DFT results

With r2SCAN+rVV10, we obtain for KTlSe (R3m) a shear modulus μ of 8 GPa and a tensile modulus of 21 GPa.
Calculations on RhCuSi (No. 62) (spin-orbit: if heavy) with phonons alone in r2SCAN, at 300 K yield a ρph(300 K) of 22.86 μΩ-cm and an electron mean free path λ (300 K) of 6.5 nm.
With r2SCAN, we obtain for MgAg2SiPo4 (No. 82) a shear modulus μ of 11 GPa and a tensile modulus of 29 GPa.
Calculations on TlLaO3 (No. 62) with G₀W₀@r2SCAN (with r2SCAN's spin-orbit coupling added) yield a calculated smallest direct gap from G0W0 with spin-orbit coupling of 2.04 eV and a calculated minimum direct gap minus fundamental gap from G0W0 with spin-orbit coupling of 0.00 eV.
Calculations on Cs2CuNbTe4 (No. 29) with HSE06 yield a calculated Eg (direct) of 1.94 eV and a calculated Eg (with SOC) of 1.81 eV.
Calculations on OsIr3Al4 (R-3m) with the Boltzmann equation for a metal (on r2SCAN's electron-phonon coupling, with PBEsol's spin-orbit correction) yield an electron mean free path λ at room temperature (r2SCAN, with any SOC correction) of 80.9 nm, an intrinsic (phonon-limited) resistivity ρe-ph at room temperature (r²SCAN plus SOC correction, if any) of 2.35 μΩ-cm, an electrical resistivity of a square nanowire 8 nm wide at room temperature (r2SCAN, with any SOC correction) of 23.7 μΩ-cm, a Drude momentum relaxation time of electrons at room temperature in r2SCAN, with any spin-orbit coupling correction included of 72.4 fs, a r2SCAN electrical resistivity anisotropy ratio (max/min, including any SOC correction) of 1.15 and a lowest principal value of ρe-ph at room temperature from r2SCAN with any correction for spin-orbit interaction of 2.25 μΩ-cm.
With r2SCAN, for the best-conducting or the mean polarisation, we obtain for HfAl3C3 (No. 194) a ħω at interband Im ε = 1 (best-conducting or mean polarization) of 2.24 eV and a first plasmon energy Ep (best-conducting or mean polarisation) of 1.80 eV.
Calculations on MgScN2 (R-3m) with r2SCAN yield a maximum atomic magnetic moment μ_max of 0.34 μB, a saturation magnetic polarisation Js of 0.19 T, an absolute DOS spin polarization at EF of 50 % and an energetic preference for ferromagnetism over the lowest-lying alternative ordering of 5 meV per magnetic atom.
Calculations on Li13Cr3Mn2Si10HF10 (No. 123) with r2SCAN yield a formation energy of -1.73 eV/atom.
With r2SCAN, we obtain for a (001) slab of Te7Se2 (No. 13) an ionization potential (IP) of 5.07 eV.
With HSE06, we obtain for AgAsS (Pnma) a formation energy of -0.13 eV/atom.
With HSE06, we obtain for Gd9Ti6NbO28 (No. 6) a calculated bandgap energy of 4.55 eV.
With r2SCAN with independent particles and HSE06's gap, where absorption reaches 1 per μm, we obtain for (As2)(S6)2(As4O6)2 (No. 166) (gap: HSE06, wavelength: 589, thickness: 500) (remark: 0.61 eV above the gap) an optical absorption edge taken at α = 1 μm⁻¹ of 3.54 eV.
Calculations on ReAlSi (No. 43) with r2SCAN yield a calculated Eg (direct) of 0.84 eV.
With Boltzmann equation in r2SCAN, with Zr's mass set to 47.9, we obtain for ZrTiRu2Rh2Al2 (No. 115) (temperature: 300, mass of: Zr, mass: 47.9) a mean fractional linewidth ⟨Γ/ω⟩ at room temperature from the phonon BTE (r2SCAN, one element assigned a different mass) of 0.40 %, a coherence fraction κC/(κP + κC) at room temperature from r2SCAN BTE calculations with one element's mass modified of 1.00 %, a Γ_4ph/Γ_total of heat-carrying phonons at room temperature (r2SCAN, BTE, mass of one element changed) of 3.0 % and a phonon mean free path at 50% cumulative lattice thermal conductivity at room temperature (BTE, r2SCAN, one element's mass changed) of 42.2 nm.
With r2SCAN, we obtain for C14 VBe2 a shear modulus μ of 135 GPa and a tensile modulus of 314 GPa.
Calculations on orthorhombic lanthanum vanadite with r2SCAN+U yield a formation energy of -3.27 eV/atom.
With HSE06, we obtain for Hf3Ti7O20 (No. 13) a total (electronic + ionic) dielectric constant of 60.5.
With r2SCAN, from the optical spectrum, we obtain for Cu5NiGa2S8 (No. 111) a plasma frequency of the conduction electrons of 2.16 eV.
Calculations on Ti2Re (No. 139) with r2SCAN yield a formation energy of -0.32 eV/atom.
With r2SCAN+U, we obtain for BaSrCu12O8 (No. 152) an incompressibility of 57 GPa.
With r2SCAN, we obtain for ScTi4N5 (No. 166) a magnetic moment of 0.00 μ_B/atom.
With r2SCAN, we obtain for Al4GeSiAs4 (P3m1) a κ-weighted median phonon MFP (r2SCAN, BTE, 300 K) of 387.2 nm, a directionally averaged lattice thermal conductivity κl at room temperature for a monoisotopic composition (Peierls–Boltzmann equation, r2SCAN) of 76.62 W/m-K and a fractional four-phonon contribution to the inverse lifetime of heat-carrying phonons at room temperature from Boltzmann transport theory at the r2SCAN level of 16.2 %.
With r2SCAN, we obtain for YTiTaO6 (P312) a magnetic moment of 0.00 μ_B/atom.
Calculations on Cr4Ti5GeO18 (No. 2) with r2SCAN+U yield a shear modulus μ of 108 GPa and a tensile modulus of 275 GPa.
With r2SCAN with independent particles and HSE06's gap, at 589 nm, we obtain for Cd2TiNbO6 (R-3) (gap: HSE06, wavelength: 589, thickness: 500) an index of refraction at λ = 589 nm (if hν is below the direct bandgap) of 2.32 and a birefringence Δn at 589 nm for a photon energy below the direct gap of 0.070.
Calculations on CeHf7O16 (No. 1) (temperature: 300) with Boltzmann equation in PET-OMat, on a structure that the potential relaxed and DFT didn't yield a fractional contribution of the wave-like channel to κph at room temperature from the BTE using a machine-learning potential (MLP) of 15.96 %, a τ_4ph⁻¹/τ_tot⁻¹ for heat-carrying phonons at room temperature (machine-learned potential, Boltzmann equation) of 3.6 %, a MFP below which phonons contribute 50% of κ_lat at room temperature (ML potential, BTE) of 26.8 nm, a κL along a at room temperature (MLIP, BTE) of 4.25 W/m-K, a b-axis lattice thermal conductivity at room temperature (machine-learned interatomic potential, phonon BTE) of 4.63 W/m-K and a phonon thermal conductivity along the c axis at room temperature from the BTE with an ML potential of 4.40 W/m-K.
With r2SCAN, we obtain for CsCaLaNi6P6 (No. 129) an incompressibility of 77 GPa.
With the Boltzmann equation for a metal (r2SCAN, scaled by Ziman's formula, with PBEsol's spin-orbit correction), we obtain for Lu3Pd7Au2 (No. 123) (spin-orbit: if heavy) a ρph(77 K) from Ziman's formula (r2SCAN, with any SOC correction) of 0.89 μΩ-cm.
With r2SCAN, we obtain for Ca4MgNi (No. 216) an incompressibility of 28 GPa.
With r2SCAN, we obtain for the (0001) surface of Ni5O4S (P63/mmc) an ionization potential (IP) of 6.18 eV.
Calculations on a (110) slab of YZnGa2 (No. 63) with r2SCAN yield a surface energy σ of 1.21 J m-2.